First-principles data

HSE06 run on K2TeI2Br2 in Fmmm finished: average nearest-neighbor distance for bromine atoms = 2.758 Å
DD-RSH-CAM run on stibnite (antimony trisulfide), vanadium atom occupying an antimony lattice site (3-fold site), site fraction 1/16 finished: computed largest energy gap near the Fermi level = 1.622 eV, computed ε(lowest unoccupied) − ε(highest occupied) = 1.622 eV, net magnetic moment of the simulation cell (spin only) = 2 Bohr magnetons, largest on-site spin moment = 1.912 Bohr magnetons; vs experiment: undoped Sb2S3 (antimonite, Pnma): band gap 1.7 eV
MACE-MPA-0 (machine-learned potential) run on Mn6FeCo3Ge6 in P312 finished: shear modulus (VRH average) = 66.18 GPa, Hill-averaged Young's modulus = 165.5 GPa, highest zone-center phonon frequency of the computed cell = 319.3 1/cm, energy relative to the composition-weighted average of Mn3Fe2Ge3 and Mn3Co2Ge3 in their P63/mcm forms = 1.405 meV per atom, polycrystalline Poisson's ratio ν (Hill average) = 0.251, polycrystalline longitudinal sound velocity = 4.984 km s⁻¹
HSE06 run on ZrCuSi(001) surface in Pnma, 10.8 Å thick film (remark: doubtful: it includes the strain energy of another functional's geometry) finished: surface energy σ = 2.41 J/m²
HSE06 run on La3NbO7 in C2221, W substituting for Nb, 1 in 4 finished: energy of substitution = 3.03 eV
HISS run on NiTi2O5(001) surface in Cmcm, 4.9 Å thick film finished: largest on-site spin moment = 1.758 Bohr magnetons
r²SCAN run on BaSr3Si8 in P-3m1 finished: density ρ = 3.599 g/cm^3, mean nearest-neighbour distance = 2.671 Å, a-axis lattice constant = 7.993 Å, unit-cell parameter c = 5.211 Å, average distance from Ba to its 6 nearest neighbors = 3.247 Å, average distance from Sr to its 6 nearest neighbors = 3.189 Å
r2SCAN+D4 run on CsLuTe2 in R-3m, neutral cesium-site vacancy, 28-atom supercell, elemental reference states (remark: doubtful) finished: ΔE_f = 2.62 eV
PET-OMat-S+D3(BJ) (machine-learned potential) run on CsRbPdSe2(100) surface in Imm2, 3.8 Å thick film finished: surface energy σ = 0.60 J/m²
r²SCAN run on HfAg3S4 in P-43m, Sc substituting for Hf, 1 in 4 finished: energy of substitution = 1.16 eV
r2SCAN+rVV10 run on Cd2Zn3S4Se(100) surface in Imm2, 5.9 Å thick film (remark: doubtful: it includes the strain energy of another functional's geometry) finished: surface energy σ = 0.62 J/m²
SCAN run on ScAl3N4 in Amm2, neutral interstitial oxygen, 64-atom supercell, elemental reference states (remark: doubtful: it includes the strain energy of another functional's geometry) finished: ΔE_f = -0.07 eV